First-principles data

At the PBEsol level, Hf$_6$PdGa$_2$ (10$\bar{1}$0) (P$\bar{6}$2m) (13.5 Å thick film) shows a near-Fermi-level density of states (DOS, window half-width ≈ 0.2 eV) of 1.074 states/eV per atom.
According to r2SCAN+SOC, a $\mathrm{V_{Ga}}$[0] center (site 3 of 3) in Ga$_3$Al$_3$N$_5$P (Cm) (36-atom cell, chemical potentials of the pure elements) (remark: doubtful: it includes the strain energy of another functional's geometry) has a formation enthalpy of 6.15 eV.
At the vdW-DF-cx level, CaNi$_2$Cu$_4$ (101) (I4/mmm) (11.3 Å thick film) shows a vacuum work function of 4.51 eV.
According to SG4, alpha-Ga$_2$O$_3$ has a theoretical widest gap in the density of states around E$_F$ of 2.676 eV and a theoretical ε(lowest unoccupied) − ε(highest occupied) of 2.676 eV. In the lab, it shows a band gap of 5.1 eV (α, corundum).